PBEsol on r2SCAN+rVV10 geometries predicts that an M-phase (P21/c) HfO2 (001) film with 2 layers of metal ions and vacuum on both sides (surface oxygen replaced by fluorine (2 F per O), 2 O exchanged per side per 26 Å²) (remark: not checked against measurements) has an E_surf (mean of both faces, relative to the crystal and free HF and H2O at 0 K) of -0.91 J m-2, a total energy referenced to the monoclinic (P21/c) bulk crystal and isolated HF and H2O at T = 0 K of -748.5 meV per cation, a ΔE per O → 2 F exchange vs. the bare slab (HF in, H2O out, negative if favorable) of -2.316 eV and a magnitude of the vacuum potential step across the slab of 0.00 eV.
one-shot HSE06 on r2SCAN+rVV10 orbitals and geometries gives a free-standing (001) film of 6 cation layers cut from polar orthorhombic (Pca21) ZrO2 (polar axis c, 1×2 cell, with 1 × (O²⁻ added on the positive face and O²⁻ taken off on the negative face) per 53 Å² cell) (remark: not checked against measurements) an E_surf (mean of both faces) of 1.75 J m-2, an E − E(bulk monoclinic P21/c) of 547.7 meV per cation and an E(parent bulk) − E(monoclinic P21/c bulk) of 62.4 meV per cation.
r2SCAN+rVV10//rev-vdW-DF2 gives the (10-11) face of Al5W (P6_322, no. 182) (outer planes as cut: Al/W/Al/W at depths of 0.0/0.3/0.6/0.9 Å) (remark: not checked against measurements) an E_surf (at mid-range chemical potentials) of 2.84 J m-2.
one-shot HSE06 on r2SCAN+rVV10 orbitals and geometries predicts that an unsupported 4-cation-layer slab model of the rutile (P42/mnm) SnO2 (110) surface (2×1 surface unit cell, area 43 Å², HCl adsorbed on both sides, 2 on each) (remark: not checked against measurements) has an E_surf (mean of both faces, relative to the crystal and free HCl at 0 K) of -0.23 J m-2, an energy above the bulk rutile polymorph (P42/mnm) plus free HCl at 0 K of -75.6 meV per cation and a total-energy change on adsorption per HCl added to the pristine slab (negative if stabilizing) of -1.933 eV.
PBEsol on r2SCAN+rVV10 geometries gives a free-standing (111) film of 5 cation layers cut from monoclinic (P21/c) Hf0.5Zr0.5O2 (Hf and Zr in alternate planes, with 1 × (3 O replaced by 2 N) on each face per 49 Å² cell) (remark: not checked against measurements) an E_surf (mean of both faces, relative to the crystal and free NH3 and H2O at 0 K) of 2.89 J m-2, a total energy referenced to the monoclinic (P21/c) bulk crystal and isolated NH3 and H2O at T = 0 K of 883.2 meV per cation, a ΔE_rxn for the bare film reacting with NH3 to release H2O, per 3 O exchanged for 2 N (negative = exothermic) of 4.736 eV and a magnitude of the vacuum potential step across the slab of 0.08 eV.
r2SCAN+rVV10 predicts that an unsupported (001) thin film of brookite-phase TiO2 with 7 cation layers (indices based on a 9.2 × 5.4 × 5.1 Å unit cell, bare surfaces) (remark: not checked against measurements) has an E_surf (mean of both faces) of 1.40 J m-2 and a magnitude of the vacuum potential step across the slab of 0.00 eV.
LDA on r2SCAN+rVV10 geometries gives a β-Ga2O3(-201) slab in vacuum (8 cation layers, bulk space group C2/m) (indices based on a 12.2 × 3.0 × 5.8 Å unit cell, bare surfaces) (remark: not checked against measurements) an E_surf (mean of both faces) of 1.07 J m-2, an energy relative to the bulk β (C2/m) phase of 188.0 meV per cation and a magnitude of the vacuum potential step across the slab of 0.00 eV.
optB88-vdW//rev-vdW-DF2 predicts that the (0001) face of Al3Ni2 (P-3m1, no. 164) (outer planes as cut: Ni/Al/Al/Ni at depths of 0.0/1.0/2.4/3.5 Å, axes: 4.0 × 4.0 × 4.9 Å) (remark: not checked against measurements) has an E_surf (at mid-range chemical potentials) of 2.88 J m-2.
RPBE//rev-vdW-DF2 gives the (211) surface of WSi2 (I4/mmm) (outer planes as cut: Si/W/Si/Si at depths of 0.0/0.5/1.0/1.4 Å, axes: 3.2 × 3.2 × 7.9 Å) (remark: not checked against measurements) an E_surf of 2.14 J m-2.
In the lab, Al (fcc, Fm-3m) shows a mean surface energy of 1.14 J/m². r2SCAN+rVV10 on rescaled PBEsol geometries gives the (112) face of aluminum (Fm-3m, no. 225) (off-cut from (111), not reconstructed) (remark: not checked against measurements) an E_surf of 1.27 J m-2.
r2SCAN on r2SCAN+rVV10 geometries gives a substrate-free film of 3 cation layers cut parallel to (001) from crystalline GeO2 of the α-PbO2 structure type (Pbcn) (indices based on a 4.3 × 5.3 × 4.8 Å unit cell, bare surfaces) (remark: not checked against measurements; it may have no barrier to the lower form; only metastable) an E_surf (mean of both faces) of 1.63 J m-2, a formation energy from the bulk rutile polymorph (P42/mnm) of 885.8 meV per cation and a magnitude of the vacuum potential step across the slab of 0.00 eV.
LDA on r2SCAN+rVV10 geometries predicts that a free-standing α-Al2O3(01-12) slab (corundum, R-3c) with 8 cation layers (indexing cell: 4.8 × 4.8 × 13.0 Å, surface substitution: O → 2 F, count on each face: 1 per 24 Å² cell) (remark: not checked against measurements) has an E_surf (mean of both faces, relative to the crystal and free HF and H2O at 0 K) of 0.73 J m-2, an energy relative to the bulk α (corundum, R-3c) phase and free HF and H2O at 0 K of 138.8 meV per cation, a ΔE per O → 2 F exchange vs. the bare slab (HF in, H2O out, negative if favorable) of -1.975 eV and a magnitude of the vacuum potential step across the slab of 0.01 eV.